Computed values

Pd5Ga2O8 (palladium gallium oxide) [No. 12] was studied in r2SCAN, where its magnetic moment per atom equals 0.00 Bohr magnetons per atom.
InSiAsO6 [No. 102] was studied in HSE06, where its magnetic moment per atom equals 0.00 Bohr magnetons per atom.
TaMo3 intermetallic [No. 123] was studied in r2SCAN, where its magnetic moment per atom equals 0.00 Bohr magnetons per atom.
Within r²SCAN+rVV10, Tl2HgSe2 (thallium mercury selenide) [No. 139] is found to have a magnetic moment per atom of 0.00 Bohr magnetons per atom.
KNaCuAsS4 [I-4] was studied in r²SCAN+rVV10, where its magnetic moment per atom equals 0.00 Bohr magnetons per atom.
ordered Rb0.5K0.5Te [No. 189] was studied in r²SCAN+rVV10, where its magnetic moment per atom equals 0.00 Bohr magnetons per atom.
Within r²SCAN+rVV10, La3YSb4Te4 [No. 99] is found to have a magnetic moment per atom of 0.00 Bohr magnetons per atom.
Within r²SCAN+U, Ag2Mg2Fe(AsO4)3 [C2/c] is found to have a magnetic moment per atom of 0.00 Bohr magnetons per atom.